DFT results

LaZrCo2Si2 (P-3m1, #164), -2% (0001) biaxial strain
functional: r2SCAN meta-GGA
remark: doubtful: two programs disagree under PBEsol
d_min(Zr–first shell): 2.630 angstrom

Zr2PbGeS6Se2 (Cm, #8)
functional: r2SCAN+D3(BJ)
d_min(Zr–first shell): 2.615 angstrom
maximum first-shell bond length around zirconium: 2.865 angstrom

BaZrAsPO8 (Cm, #8)
functional: r2SCAN meta-GGA
d_min(Zr–first shell): 2.035 angstrom
maximum first-shell bond length around zirconium: 2.107 angstrom

Ba2LaZrO6 (C2/m, #12)
functional: r2SCAN meta-GGA
d_min(Zr–first shell): 2.100 angstrom
maximum first-shell bond length around zirconium: 2.109 angstrom